First-principles data

trigonal Cu2Al3 [P-3m1, no. 164], free-standing 1.84 nm thick (10-10) film, 16-atomic-layer slab, Al termination on both surfaces, 300 K, current ∥ [1-210]; RPBE on rescaled r2SCAN geometries (remark: not checked against measurements); ballistic conductance per unit width at E − E_F = -0.2 eV: 14.0 G₀/nm; ballistic conductance per unit width at E − E_F = -0.1 eV: 13.6 G₀/nm; ballistic conductance per unit width at E − E_F = +0.1 eV: 14.5 G₀/nm; ballistic conductance per unit width at E − E_F = +0.2 eV: 14.5 G₀/nm